Simulation summary

At the LDA on r2SCAN+rVV10 geometries level, a short-circuited Ru(0001)/Hf₀.₅Zr₀.₅O₂(111)/Ru(0001) capacitor with a polar Pca2_1 film (6 cation planes thick, ordered alloy, hcp Ru strained to fit the film, abrupt single-domain model, polarization counted from cubic fluorite, with 1/2 N added for each outermost cation at its top interface, polarized toward the top interface) (remark: not checked against measurements) shows a change in conduction band offset at the top electrode relative to the stoichiometric interface of 0.14 eV.

According to PBEsol on r2SCAN+rVV10 geometries, a short-circuited W(110)/Hf₀.₅Zr₀.₅O₂(001)/W(110) capacitor with a polar Pca2_1 film (8 cation planes thick, ordered alloy, bcc W strained to fit the film, abrupt single-domain model, polarization counted from cubic fluorite, with Nb in place of all the outermost cations and 1/2 O added for each outermost cation at its top interface, polarized toward the top interface) (remark: not checked against measurements) has a change in conduction band offset at the top electrode relative to the stoichiometric interface of -0.32 eV.

According to r2SCAN+rVV10, a shorted capacitor of tetragonal (P4mm) PbTiO3 (001) between Pt(001) electrodes (17 cation planes thick, ending in TiO2, fcc Pt strained to fit the film, abrupt single-domain model, with Zr in place of all the outermost cations at its top interface, polarized toward the top interface) (remark: not checked against measurements; a band edge is near the Fermi level in r2SCAN+rVV10, so carriers may spill into the film) has a change in conduction band offset at the top electrode relative to the stoichiometric interface of 1.49 eV.

At the PBEsol on r2SCAN+rVV10 geometries level, tetragonal (P4mm) BaTiO₃(001) sandwiched between SrO-terminated SrRuO₃(001) electrodes under short-circuit conditions (17 cation planes thick, ending in TiO2, cubic perovskite SrRuO3 strained to fit the film, abrupt single-domain model, with Hf in place of all the outermost cations at its top interface, polarized toward the top interface) (remark: not checked against measurements; a band edge may be pinned at the Fermi level) shows a change in conduction band offset at the top electrode relative to the stoichiometric interface of -0.04 eV.

According to r2SCAN+rVV10, (0001)-oriented wurtzite Al₀.₆₇Sc₀.₃₃N between shorted (111)-oriented aluminum electrodes (8 cation planes thick, ordered alloy with zigzag chains of the rarer cation, fcc Al strained to fit the film, abrupt single-domain model, with 1/3 O added for each outermost cation at its top interface, polarized away from the top interface) (remark: not checked against measurements; an electrode reconstructed; an electrode reconstructed in the reference capacitor) has a change in conduction band offset at the top electrode relative to the stoichiometric interface of 0.94 eV.

At the r2SCAN+rVV10 level, a short-circuited CoSi₂(001)/Hf₀.₅Zr₀.₅O₂(001)/CoSi₂(001) capacitor with a ferroelectric Pca2_1 film and Si-terminated electrodes (8 cation planes thick, ordered alloy, fluorite-type CoSi2 strained to fit the film, abrupt single-domain model, polarization counted from cubic fluorite, with 1 O removed for each outermost cation at its top interface, polarized away from the top interface) (remark: not checked against measurements; the electrode is strained by up to 5.1%) shows a change in conduction band offset at the top electrode relative to the stoichiometric interface of -0.04 eV.

According to LDA on r2SCAN+rVV10 geometries, the TiN/Al₀.₆₇Sc₀.₃₃N/TiN stack in short circuit ((0001)-oriented wurtzite film, Ti-terminated (111) electrodes) (8 cation planes thick, ordered alloy with zigzag chains of the rarer cation, rock-salt TiN strained to fit the film, abrupt single-domain model, with 2/3 N added for each outermost cation at its top interface, polarized toward the top interface) (remark: not checked against measurements; the electrode is strained by up to 5.6%) has a change in conduction band offset at the top electrode relative to the stoichiometric interface of -0.03 eV.

According to RPBE on r2SCAN+rVV10 geometries, a shorted capacitor of polar (Pca21) Hf0.5Zr0.5O2 (001) between Mo(110) electrodes (8 cation planes thick, ordered alloy, bcc Mo strained to fit the film, abrupt single-domain model, polarization counted from cubic fluorite, with Al in place of all the outermost cations and 1/2 O removed for each outermost cation at its top interface, polarized away from the top interface) (remark: not checked against measurements) has a change in conduction band offset at the top electrode relative to the stoichiometric interface of 1.04 eV.

At the PBEsol on r2SCAN+rVV10 geometries level, tetragonal (P4mm) PbTiO₃(001) sandwiched between RuO₂-terminated SrRuO₃(001) electrodes under short-circuit conditions (17 cation planes thick, ending in PbO, cubic perovskite SrRuO3 strained to fit the film, abrupt single-domain model, with Ba in place of all the outermost cations at its top interface, polarized toward the top interface) (remark: not checked against measurements; carriers spilled into the film in r2SCAN+rVV10, so barriers and fields reflect a pinned band edge, not the interface; a band edge is near the Fermi level in r2SCAN+rVV10, so carriers may spill into the film in the reference capacitor) shows a change in conduction band offset at the top electrode relative to the stoichiometric interface of -0.15 eV.

At the LDA on r2SCAN+rVV10 geometries level, a shorted metal-ferroelectric-metal structure of Pca2_1 Hf₀.₅Zr₀.₅O₂(001) with Ti-terminated TiN(111) as top and bottom electrodes (8 cation planes thick, ordered alloy, rock-salt TiN strained to fit the film, abrupt single-domain model, polarization counted from cubic fluorite, with Ti in place of all the outermost cations at its top interface, polarized away from the top interface) (remark: not checked against measurements; the film became distorted at an interface; the reference film became distorted at an interface) shows a change in conduction band offset at the top electrode relative to the stoichiometric interface of 0.43 eV.

At the RPBE on r2SCAN+rVV10 geometries level, (0001)-oriented wurtzite Al₀.₆₇Sc₀.₃₃N between shorted (110)-oriented molybdenum electrodes (8 cation planes thick, ordered alloy with zigzag chains of the rarer cation, bcc Mo strained to fit the film, abrupt single-domain model, with 2/3 N added for each outermost cation at its top interface, polarized toward the top interface) (remark: not checked against measurements) shows a change in conduction band offset at the top electrode relative to the stoichiometric interface of 0.19 eV.